{"formula": "V5CoPt4 intermetallic", "sg": "P4/mmm, No. 123", "xc": "DFT-HSE06", "remark": "doubtful: it includes the strain energy of another functional's geometry", "heat of formation [eV atom⁻¹]": -0.48}
{"formula": "AlRh7Ni6Ag2 intermetallic", "sg": "I-42m, No. 121", "xc": "MACE-MPA-0 (machine-learned potential)", "isotropic aggregate VS [km s⁻¹]": 2.682, "ΘD (elastic) [K]": 376.6}
{"formula": "YS2", "sg": "C2/m", "xc": "DFT-HSE06", "mean atomic volume [Å^3/atom]": 22.8}
{"formula": "TaNbRu4Rh2 intermetallic", "sg": "P4/mmm, No. 123", "xc": "HSEsol", "electronic DOS in a window of about ±0.4 eV centered on the Fermi energy [states/eV per atom]": 0.710}
{"formula": "SrBeSbH", "sg": "P3m1", "xc": "DFT-HSE06", "mean atomic volume [Å^3/atom]": 19.0}
{"formula": "AlB4N5", "sg": "I-4, No. 82", "case": "Hg_Al, sublattice concentration 1/4", "xc": "mBJ", "net spin magnetic moment per cell [Bohr magnetons]": 1, "highest spin magnetic moment among all atomic sites [Bohr magnetons]": 0.146}
{"formula": "Nb4SiBi2", "sg": "I4/mcm, No. 140", "xc": "DFT-PBEsol", "C33 [GPa]": 282.4, "C44 [GPa]": 77.21, "Poisson's ratio (Voigt–Reuss–Hill average)": 0.253, "isotropic aggregate VP [km s⁻¹]": 4.761, "isotropic aggregate VS [km s⁻¹]": 2.739, "ΘD (elastic) [K]": 336.9}
{"formula": "barium tin germanide Ba5SnGe2", "sg": "Fmmm, No. 69", "case": "Rb_Ba (14-fold site), sublattice concentration 1/20", "xc": "DFT-HSE06", "electronic DOS in a window of about ±0.4 eV centered on the Fermi energy [states/eV per atom]": 0.410}